First-principles data

| crystal | system | method | remark | result |
|---|---|---|---|---|
| cubic TiW(100) [bcc (100)]/cubic TiC(100) interface | - | r2SCAN+rVV10 | - | work of interfacial separation 4.89 J m⁻²; shortest film–substrate distance 2.02 Å; contact potential difference Φ(TiW) − Φ(TiC) -0.52 eV |
| Ir(111) deposited on Sn-ended orthorhombic perovskite-structured CaSnO3(010) | - | r2SCAN+rVV10 with HSE06 band edges | - | n-SBH 1.85 eV |
| C_Ge or C_Si at the interface between Si and the Si0.75Ge0.25(001) substrate | sheet concentration of 0.41×10¹⁴ atoms/cm² | r2SCAN meta-GGA | the alloy is an ordered stand-in | E(solute at interface) − E(solute in bulk Si0.75Ge0.25) -0.06 eV; segregation energy from bulk Si -0.04 eV; shift in band alignment of silicon with respect to Si0.75Ge0.25 0.00 eV |
| hexagonal V2AlC(0001)/C15 YPt2(111) interface | - | r2SCAN+rVV10 | - | work of interfacial separation 4.34 J m⁻²; shortest film–substrate distance 2.44 Å; contact potential difference Φ(V2AlC) − Φ(YPt2) -0.16 eV |
| P21/c HfO2(10-1) on Im-3m Mo(110) | - | r2SCAN+rVV10 | this method missed its lab check | static εzz of the film (z along the normal) 16.2 |
| Ta(110) deposited on rhombohedral trifluoride-structured AlF3(01−12) | - | r2SCAN+rVV10 with HSE06 band edges | - | n-SBH 3.05 eV |
| bilayer TcCl3 | - | r2SCAN+rVV10 | this method failed a lab check: normal stiffness | normal interface stiffness (Knn) 57.1 GPa/nm |
| I4/mmm BaO2(001) on F-43m CdSe(100) | - | r2SCAN+rVV10 | - | work of interfacial separation 0.45 J m⁻²; shortest film–substrate distance 2.40 Å; dipole potential step across the interface -0.96 eV |
| Fm-3m Ag(111) on P-3m1 SnSe2(0001) | - | r2SCAN+rVV10 with HSE06 band edges | this method failed a lab check: a barrier's change between two metals on one substrate | n-SBH 0.11 eV; p-SBH 1.16 eV |
| TiSi2 contact to Si(111), with interfacial S | - | r2SCAN with HSE06 band edges | this method failed its lab check | n-SBH 0.42 eV; p-SBH 0.70 eV |
| Cu(111) on MoB2(01−12) (rhombohedral MoB2 structure) | - | r2SCAN+rVV10 | - | work of separation (WoS) 3.31 J m⁻²; work of adhesion Wad (at most 2γ_metal) 3.31 J m⁻²; wetting angle 38 deg; equilibrium interface separation deq 1.69 Å |
| Ga(010) deposited on rhombohedral trifluoride-structured AlF3(11−20) | - | r2SCAN+rVV10 with HSE06 band edges | - | n-SBH 2.49 eV |
| Fm-3m LaTe(100) on Fd-3m C(100) | - | r2SCAN+rVV10 | - | shortest film–substrate distance 2.37 Å |
| largely disordered La3Os on amorphous HfSiO4 | - | r2SCAN meta-GGA | a learned potential made the glass; this method failed its lab check | effective metal work function 3.494 eV |
| hexagonal MnSb(10-11)/orthorhombic BaH2(001) interface | - | r2SCAN+rVV10 | - | shortest film–substrate distance 1.90 Å; dipole potential step across the interface 2.14 eV |
| cubic Si(110)/cubic Gd2O3(110) interface | - | r2SCAN+rVV10 | - | work of interfacial separation 2.04 J m⁻²; shortest film–substrate distance 1.71 Å; dipole potential step across the interface 3.53 eV |
| Nb5Si3 on InAlAs2(001) | - | r2SCAN meta-GGA | - | interface energy per unit area 0.93 J m⁻² |
| orthorhombic RuAs2(101) contacted by tetragonal Ni3P(100) | - | r2SCAN+rVV10 with HSE06 band edges | this method failed a lab check: a barrier's change between two metals on one substrate | n-SBH 0.26 eV; p-SBH 0.74 eV |
| cubic CdTe(110) on top of orthorhombic YF3(111) | - | r2SCAN+rVV10 with HSE06 band edges | - | VBO (CdTe relative to YF3) 4.95 eV; CBO (CdTe relative to YF3) -4.08 eV |
| monoclinic Nb2O5(001) on top of orthorhombic Ag2GeS3(100) | - | r2SCAN+rVV10 with HSE06 band edges | - | VBO (Nb2O5 relative to Ag2GeS3) -2.67 eV; CBO (Nb2O5 relative to Ag2GeS3) -0.19 eV |
| TaN(10-11) (P-62m)/cubic Cu3TaSe4(110) interface | - | r2SCAN+rVV10 | - | shortest film–substrate distance 1.87 Å; dipole potential step across the interface -0.19 eV |
| GaN covered by a-Be0.6Y0.4O1.2 | - | r2SCAN meta-GGA | a learned potential made the glass | density of the dielectric 4.025 g/cm3; electronic contribution to the insulator's dielectric constant 3.315 |
| Cu(111) deposited on N-ended TaN(11−21) (ε-TaN type) | - | r2SCAN+rVV10 | - | work of separation (WoS) 2.41 J m⁻²; work of adhesion Wad (at most 2γ_metal) 2.41 J m⁻²; wetting angle 73 deg; equilibrium interface separation deq 1.23 Å |
| WSeS/SbI3 van der Waals heterostructure | - | HSE06 with r2SCAN's spin-orbit shift | - | computed band gap Eg of SbI3 2.416 eV; computed band gap Eg of WSeS 1.904 eV |